formula	symmetry	functional	result
ZnCd3S3Se	Amm2, No. 38	Stillinger-Weber (force field)	bulk modulus K 65 GPa
MgYRu	Cmcm, No. 63	PBEsol	formation energy -0.08 eV/atom